DFT results

formula & space group & theory & conduction-band effective mass [mₑ] \\
\hline
MgBeZn2S4 & R3m & LDA & 0.22 \\
AlInO₃ & Pmn2₁, orthorhombic & PBEsol & 0.36 \\